Simulation summary

compound, space group, system, method, ionization energy [eV]
Mo2SeS3, "P-6m2, hexagonal", "(0001) facet, terminated by S over Mo, S, S, Mo, S and S, from the bulk band edges", HSE, 5.7
BaBi2O6, "P-31m, trigonal", "(10-11) facet, terminated by O over O and Bi, from the bulk band edges", HSE, 8.2